Calculated properties

tetragonal TiPb9O11 [P4], holes by r²SCAN + spin-orbit coupling => thermopower at 600 K for a doping level of 1e+18 cm⁻³ 693 μV/K, thermopower at 600 K for a doping level of 1e+19 cm⁻³ 495 μV/K, thermopower at 600 K for a doping level of 1e+20 cm⁻³ 298 μV/K, thermopower at 600 K for a doping level of 1e+21 cm⁻³ 107 μV/K
Ca2GeSiN4 [I-4], electrons by r²SCAN + spin-orbit coupling => thermopower at 600 K for a doping level of 1e+18 cm⁻³ -613 μV/K, thermopower at 600 K for a doping level of 1e+19 cm⁻³ -421 μV/K, thermopower at 600 K for a doping level of 1e+20 cm⁻³ -266 μV/K, thermopower at 600 K for a doping level of 1e+21 cm⁻³ -166 μV/K
monoclinic Sn3Ba2O8 [C2/m], holes by HSE06 + spin-orbit coupling => thermopower at 600 K for a doping level of 1e+18 cm⁻³ 719 μV/K, thermopower at 600 K for a doping level of 1e+19 cm⁻³ 521 μV/K, thermopower at 600 K for a doping level of 1e+20 cm⁻³ 323 μV/K, thermopower at 600 K for a doping level of 1e+21 cm⁻³ 133 μV/K
InSnSbSe [R3m], electrons by r²SCAN + spin-orbit coupling (remark: The undoped crystal's own electrons and holes change the coefficient by 10 μV/K or more up to 10²⁰ per cm³ at 300 K, up to 10²⁰ at 600 K and up to 10²⁰ at 900 K, and the second set's often at heavier doping and lower temperature too. Those values, of which some even have their sign reversed, hang on the overlap, and on giving electrons and holes the same relaxation time. r2SCAN can close a real gap. HSE06 gives these bands no gap) => thermopower at 600 K for a doping level of 1e+18 cm⁻³ 26 μV/K, thermopower at 600 K for a doping level of 1e+19 cm⁻³ 23 μV/K, thermopower at 600 K for a doping level of 1e+20 cm⁻³ -13 μV/K
tetragonal Al2BeSiN4 [I-42m], holes by r²SCAN + spin-orbit coupling => thermopower at 600 K for a doping level of 1e+18 cm⁻³ 823 μV/K, thermopower at 600 K for a doping level of 1e+19 cm⁻³ 625 μV/K, thermopower at 600 K for a doping level of 1e+20 cm⁻³ 427 μV/K, thermopower at 600 K for a doping level of 1e+21 cm⁻³ 233 μV/K
monoclinic Y4N2SeS2 [C2/m], electrons by r²SCAN + spin-orbit coupling => thermopower at 600 K for a doping level of 1e+18 cm⁻³ -636 μV/K, thermopower at 600 K for a doping level of 1e+19 cm⁻³ -438 μV/K, thermopower at 600 K for a doping level of 1e+20 cm⁻³ -241 μV/K, thermopower at 600 K for a doping level of 1e+21 cm⁻³ -60 μV/K
stannite-type copper magnesium tin selenide, electrons by HSE06 + spin-orbit coupling => thermopower at 600 K for a doping level of 1e+18 cm⁻³ -332 μV/K, thermopower at 600 K for a doping level of 1e+19 cm⁻³ -155 μV/K, thermopower at 600 K for a doping level of 1e+20 cm⁻³ -66 μV/K
BaMg2Se3 [Immm], holes by r²SCAN + spin-orbit coupling => thermopower at 600 K for a doping level of 1e+18 cm⁻³ 518 μV/K, thermopower at 600 K for a doping level of 1e+19 cm⁻³ 323 μV/K, thermopower at 600 K for a doping level of 1e+20 cm⁻³ 158 μV/K, thermopower at 600 K for a doping level of 1e+21 cm⁻³ 120 μV/K
monoclinic PtSeO3 [P21/m], holes by HSE06 + spin-orbit coupling => thermopower at 600 K for a doping level of 1e+18 cm⁻³ 767 μV/K, thermopower at 600 K for a doping level of 1e+19 cm⁻³ 569 μV/K, thermopower at 600 K for a doping level of 1e+20 cm⁻³ 372 μV/K, thermopower at 600 K for a doping level of 1e+21 cm⁻³ 185 μV/K
trigonal SnK2As2S6 [P-3], electrons by r²SCAN + spin-orbit coupling => thermopower at 600 K for a doping level of 1e+18 cm⁻³ -516 μV/K, thermopower at 600 K for a doping level of 1e+19 cm⁻³ -320 μV/K, thermopower at 600 K for a doping level of 1e+20 cm⁻³ -145 μV/K, thermopower at 600 K for a doping level of 1e+21 cm⁻³ -36 μV/K
Ba3PtAl10O20 [C2/m], holes by HSE06 + spin-orbit coupling => thermopower at 600 K for a doping level of 1e+18 cm⁻³ 702 μV/K, thermopower at 600 K for a doping level of 1e+19 cm⁻³ 503 μV/K, thermopower at 600 K for a doping level of 1e+20 cm⁻³ 303 μV/K, thermopower at 600 K for a doping level of 1e+21 cm⁻³ 86 μV/K
rhombohedral Ga4CdAs4S [R3m], holes by HSE06 + spin-orbit coupling => thermopower at 600 K for a doping level of 1e+18 cm⁻³ 478 μV/K, thermopower at 600 K for a doping level of 1e+19 cm⁻³ 286 μV/K, thermopower at 600 K for a doping level of 1e+20 cm⁻³ 137 μV/K, thermopower at 600 K for a doping level of 1e+21 cm⁻³ 59 μV/K
trigonal Ba3SeS2 [P-3m1], holes by HSE06 + spin-orbit coupling => thermopower at 600 K for a doping level of 1e+18 cm⁻³ 679 μV/K, thermopower at 600 K for a doping level of 1e+19 cm⁻³ 482 μV/K, thermopower at 600 K for a doping level of 1e+20 cm⁻³ 293 μV/K, thermopower at 600 K for a doping level of 1e+21 cm⁻³ 141 μV/K
tetragonal Cu2WSe4 (copper tungsten selenide) [P-42m], holes by r²SCAN + spin-orbit coupling (remark: The undoped crystal's own electrons and holes change the coefficient by 10 μV/K or more up to 10¹⁸ per cm³ at 900 K, and the second set's often at heavier doping and lower temperature too. Those values hang on the gap, and on giving electrons and holes the same relaxation time. r2SCAN usually makes a gap too narrow. HSE06 gives these bands a gap of 1.59 eV) => thermopower at 600 K for a doping level of 1e+18 cm⁻³ 694 μV/K, thermopower at 600 K for a doping level of 1e+19 cm⁻³ 496 μV/K, thermopower at 600 K for a doping level of 1e+20 cm⁻³ 301 μV/K, thermopower at 600 K for a doping level of 1e+21 cm⁻³ 128 μV/K
alpha-cesium lead trichloride, holes by HSE06 + spin-orbit coupling => thermopower at 600 K for a doping level of 1e+18 cm⁻³ 360 μV/K, thermopower at 600 K for a doping level of 1e+19 cm⁻³ 177 μV/K, thermopower at 600 K for a doping level of 1e+20 cm⁻³ 60 μV/K
monoclinic Mo2CaO7 [P21], electrons by r²SCAN + spin-orbit coupling (remark: The electrons are so heavy that they may hop rather than move in bands, which the calculation assumes) => thermopower at 600 K for a doping level of 1e+18 cm⁻³ -795 μV/K, thermopower at 600 K for a doping level of 1e+19 cm⁻³ -597 μV/K, thermopower at 600 K for a doping level of 1e+20 cm⁻³ -398 μV/K, thermopower at 600 K for a doping level of 1e+21 cm⁻³ -199 μV/K
orthorhombic SrNbO2N (strontium niobium oxynitride) [Ima2], holes by r²SCAN + spin-orbit coupling (remark: The undoped crystal's own electrons and holes change the coefficient by 10 μV/K or more up to 10¹⁹ per cm³ at 900 K, and the second set's often at heavier doping and lower temperature too. Those values hang on the gap, and on giving electrons and holes the same relaxation time. r2SCAN usually makes a gap too narrow. HSE06 gives these bands a gap of 1.37 eV) => thermopower at 600 K for a doping level of 1e+18 cm⁻³ 651 μV/K, thermopower at 600 K for a doping level of 1e+19 cm⁻³ 455 μV/K, thermopower at 600 K for a doping level of 1e+20 cm⁻³ 258 μV/K, thermopower at 600 K for a doping level of 1e+21 cm⁻³ 79 μV/K
trigonal GaGeAsS [P3m1], electrons by HSE06 + spin-orbit coupling => thermopower at 600 K for a doping level of 1e+18 cm⁻³ -622 μV/K, thermopower at 600 K for a doping level of 1e+19 cm⁻³ -426 μV/K, thermopower at 600 K for a doping level of 1e+20 cm⁻³ -244 μV/K, thermopower at 600 K for a doping level of 1e+21 cm⁻³ -95 μV/K
Ba4As2S [I-42d], holes by r²SCAN + spin-orbit coupling => thermopower at 600 K for a doping level of 1e+18 cm⁻³ 667 μV/K, thermopower at 600 K for a doping level of 1e+19 cm⁻³ 468 μV/K, thermopower at 600 K for a doping level of 1e+20 cm⁻³ 273 μV/K, thermopower at 600 K for a doping level of 1e+21 cm⁻³ 88 μV/K
trigonal WAlYO6 [P-31c], electrons by r²SCAN + spin-orbit coupling => thermopower at 600 K for a doping level of 1e+18 cm⁻³ -648 μV/K, thermopower at 600 K for a doping level of 1e+19 cm⁻³ -450 μV/K, thermopower at 600 K for a doping level of 1e+20 cm⁻³ -261 μV/K, thermopower at 600 K for a doping level of 1e+21 cm⁻³ -117 μV/K
KCaF3 [Pnma], electrons by HSE06 + spin-orbit coupling => thermopower at 600 K for a doping level of 1e+18 cm⁻³ -508 μV/K, thermopower at 600 K for a doping level of 1e+19 cm⁻³ -312 μV/K, thermopower at 600 K for a doping level of 1e+20 cm⁻³ -135 μV/K
monoclinic SbO5As [C2/c], electrons by HSE06 + spin-orbit coupling => thermopower at 600 K for a doping level of 1e+18 cm⁻³ -475 μV/K, thermopower at 600 K for a doping level of 1e+19 cm⁻³ -280 μV/K, thermopower at 600 K for a doping level of 1e+20 cm⁻³ -111 μV/K
Ca3Ga4O9 [Cmm2], electrons by HSE06 + spin-orbit coupling => thermopower at 600 K for a doping level of 1e+18 cm⁻³ -460 μV/K, thermopower at 600 K for a doping level of 1e+19 cm⁻³ -266 μV/K, thermopower at 600 K for a doping level of 1e+20 cm⁻³ -102 μV/K
monoclinic SnSe5 [C2/m], electrons by r²SCAN + spin-orbit coupling (remark: The undoped crystal's own electrons and holes change the coefficient by 10 μV/K or more up to 10¹⁸ per cm³ at 600 K and up to 10¹⁹ at 900 K, and the second set's often at heavier doping and lower temperature too. Those values hang on the gap, and on giving electrons and holes the same relaxation time. r2SCAN usually makes a gap too narrow. HSE06 gives these bands a gap of 0.76 eV) => thermopower at 600 K for a doping level of 1e+18 cm⁻³ -406 μV/K, thermopower at 600 K for a doping level of 1e+19 cm⁻³ -324 μV/K, thermopower at 600 K for a doping level of 1e+20 cm⁻³ -161 μV/K, thermopower at 600 K for a doping level of 1e+21 cm⁻³ -56 μV/K